Simulation summary

Q: What does r²SCAN+rVV10 give for a (001)-oriented surface of Pb9O4Br10 (P4/n) (terminated by half a layer of Br over 5 Br)?
A: The γ_surf is 0.34 J/m^2.

Q: What does r2SCAN give for a (101)-oriented surface of MgSn2O3 (Pnma) (terminated by Sn (out of SnO) over O (out of Sn2O), Sn, O, Mg, O, 2 Sn (out of Sn2O), O (out of SnO) and O)?
A: The γ_surf is 0.51 J/m^2.

Task: estimate the r2SCAN result for a (111)-oriented surface of NiRuGa2 (P4/mmm) (terminated by NiRuGa2 over NiRuGa2).
Answer: γ_surf 1.45 J/m^2

Q: What does r2SCAN give for a (101)-oriented surface of LiYbAs (Pnma) (terminated by Li over As)?
A: The γ_surf is 0.88 J/m^2.

Q: What does r2SCAN give for a (110)-oriented surface of CuZnCr4Se8 (F-43m) (terminated by half a layer of Se over half a layer of Cr, half a layer of Se and CuZnCr2Se4)?
A: The γ_surf is 0.85 J/m^2.

Task: estimate the r²SCAN+U result for a (10-12)-oriented surface of NiMn(SeO4)2 (P-3m1) (terminated by O over 2 O).
Answer: γ_surf 0.27 J/m^2

Task: estimate the r2SCAN result for a (10-10)-oriented surface of Ta4AlC3 MAX phase (terminated by Al (out of Ta4Al) over 4 Ta (out of Ta4Al) and 6 C).
Answer: γ_surf 2.35 J/m^2

Task: estimate the r²SCAN+rVV10 result for a (001)-oriented surface of stannite-type Cu2HgGeTe4 (terminated by half a layer of Cu over 2 Te).
Answer: γ_surf 0.46 J/m^2

Task: estimate the r2SCAN result for the (11-20) surface of BaCN2 (R-3c) (ending in 2 N over Ba2C2).
Answer: γ_surf 0.23 J/m^2

Task: estimate the r2SCAN result for the (001) surface of Lu6Ge4O17 (P2/c) (ending in Lu over O and O).
Answer: γ_surf 1.33 J/m^2

Q: What does r2SCAN give for a (111)-oriented surface of L21 Ni2MnIn (terminated by half a layer of Mn over Ni)?
A: The γ_surf is 1.79 J/m^2.

Q: What does r²SCAN+U give for the (120) surface of Li2FeSiO4 (Pmn21) (ending in Li over FeO, half a plane of O and LiO)?
A: The γ_surf is 0.70 J/m^2.